With PBEsol on r²SCAN+rVV10 geometries, we obtain for a shorted capacitor of wurtzite Ga0.67Sc0.33N (0001) between Mo(110) electrodes (8 cation planes thick, ordered alloy with zigzag chains of the rarer cation, bcc Mo strained to fit the film, single domain) (remark: the same calculation in HSE06 missed its lab check; the electrode is strained by up to 5.2%; an interface reacted) a Schottky barrier for electrons ΦBn (P away from the contact) of 1.08 eV, an n-type Schottky barrier with polarisation pointing towards the interface of 1.18 eV, an EF − EV at the interface that the polarisation points away from of 1.95 eV and an EF − EV at the interface that the polarisation points towards of 1.85 eV.

With HSE06, we obtain for the Ba_{Hf}–H_{i} complex in monoclinic hafnium(IV) oxide (total magnetization (μB): 1 for q = -2, 0 for q = -3) (remark: one charge is never the lowest (negative U)) a (3-/2-) defect level above the top of the valence band of 2.49 eV and a (3-/2-) defect level below the bottom of the conduction band of 3.23 eV.

With PW6B95-D3(BJ)//ωB97X-D3(BJ), we obtain for the reactant complex of the gas-phase oxidative addition NbHCp2 + SiH2Cl2 → NbH(SiH2Cl)Cp2Cl (triplet state) (remark: not checked against measurements) an enthalpy at 298 K with respect to the infinitely separated reactants of -22.1 kJ mol⁻¹.

Calculations on B_Ru in a-Ru37Ta37N26 (avg. over sites) with r2SCAN (remark: not checked against measurements; a learned potential made the glass; only 2 sites gave a value) yield a substitution energy with bulk B and bulk Ru as reference states of 0.66 eV.